Computed values

With LAK on r2SCAN geometries, we obtain for a Zn atom (bonded to 4 O; 3.18 Å from the defect) at an O vacancy (charge 0; the missing O was bonded to 1 In, 1 Ga and 2 Zn; nearest metals Ga at 1.8 Å, In at 2.3 Å, Zn at 2.5 Å, Zn at 2.5 Å and Zn at 3.2 Å) in amorphous InGaZnO4 (remark: such values missed their lab check; a learned potential made the glass) a QCC C_Q for Zn-67 of 15.7 MHz.
With HSE06 on r2SCAN geometries, we obtain for a Zn atom (bonded to 4 O; 2.07 Å from the defect) at an O vacancy (charge +2; the missing O was bonded to 2 In, 1 Ga and 1 Zn; nearest metals Zn at 2.1 Å, In at 2.5 Å, In at 2.5 Å, Ga at 2.7 Å and In at 3.5 Å) in amorphous In-Ga-Zn oxide (In:Ga:Zn = 3:1:1) (remark: such values missed their lab check; a learned potential made the glass; includes a lasting rearrangement of the glass; the sign means little, as η is near 1) a QCC C_Q for Zn-67 of -27.4 MHz.
With DFT (r2SCAN), we obtain for a Zn atom (bonded to 3 O; 2.83 Å from the defect) at interstitial H (charge -1; as H on metal; nearest metals Zn at 1.6 Å, In at 1.9 Å, Zn at 2.7 Å, Zn at 2.8 Å and Zn at 2.8 Å) in amorphous In-Zn oxide (In:Zn = 1:2) (remark: such values missed their lab check; a learned potential made the glass; the structure isn't a minimum in HSE06; usually not the lowest form at this charge) a QCC C_Q for Zn-67 of 47.3 MHz and an asymmetry η_Q of the quadrupole coupling tensor of 0.28.
With DFT (r2SCAN), we obtain for a Zn atom (bonded to 4 O; 2.78 Å from the defect) at an O vacancy (charge 0; the missing O was bonded to 2 Ga and 2 Zn; nearest metals Ga at 1.6 Å, Ga at 1.7 Å, Zn at 2.6 Å, Zn at 2.8 Å and Zn at 3.3 Å) in amorphous Ga-Zn oxide (Ga:Zn = 1:2) (remark: such values missed their lab check; a learned potential made the glass; includes a lasting rearrangement of the glass) a QCC C_Q for Zn-67 of 32.9 MHz and an asymmetry η_Q of the quadrupole coupling tensor of 0.17.
With DFT (r2SCAN), we obtain for a Zn atom (bonded to 4 O; 3.42 Å from the defect) at an O vacancy (charge 0; the missing O was bonded to 1 Ga and 2 Zn; nearest metals Zn at 1.5 Å, Ga at 1.6 Å, Zn at 1.8 Å, Zn at 3.4 Å and In at 3.6 Å) in amorphous In-Ga-Zn-O (In:Ga:Zn = 1:1:4) (remark: such values missed their lab check; a learned potential made the glass) a QCC C_Q for Zn-67 of -13.4 MHz and an asymmetry η_Q of the quadrupole coupling tensor of 0.89.
With HSE06 on r2SCAN geometries, we obtain for a Zn atom (neighbours O at 1.92, 1.97, 2.03 and 2.44 Å; nearest metal Zn at 2.84 Å; 3.95 Å from the defect) at an O vacancy (charge +2; the missing O was bonded to 3 In and 1 Ga; nearest metals Ga at 1.6 Å, In at 2.1 Å, In at 2.5 Å, In at 2.8 Å and In at 3.3 Å) in amorphous In-Ga-Zn oxide (In:Ga:Zn = 4:1:1) (remark: such values missed their lab check; a learned potential made the glass) a QCC C_Q for Zn-67 of 37.0 MHz and an asymmetry η_Q of the quadrupole coupling tensor of 0.20.
With LAK on r2SCAN geometries, we obtain for a Zn atom (bonded to 4 O; 2.52 Å from the defect) at an O vacancy holding one H (charge -1; as H on metal; the missing O was bonded to 1 Ga and 3 Zn; nearest metals Ga at 1.7 Å, Zn at 2.0 Å, Zn at 2.7 Å, Zn at 3.1 Å and Zn at 3.2 Å) in amorphous In-Ga-Zn-O (In:Ga:Zn = 1:3:6) (remark: such values missed their lab check; a learned potential made the glass; it may ionize in a larger cell; metals trap two of the electrons, and in HSE06 such forms are almost never as stable as charge +1) a QCC C_Q for Zn-67 of 22.8 MHz.
Calculations on a Zn atom (neighbours O at 1.96, 1.97, 1.97 and 1.98 Å; nearest metal In at 2.94 Å; 2.2 Å from the defect) at an O vacancy (charge +2; the missing O was bonded to 2 In and 1 Zn; nearest metals In at 2.1 Å, Zn at 2.2 Å, In at 2.3 Å, Zn at 2.9 Å and In at 2.9 Å) in amorphous In-Zn oxide (In:Zn = 1:1) with HSE06 on r2SCAN geometries (remark: such values missed their lab check; a learned potential made the glass) yield a QCC C_Q for Zn-67 of -10.5 MHz and an asymmetry η_Q of the quadrupole coupling tensor of 0.81.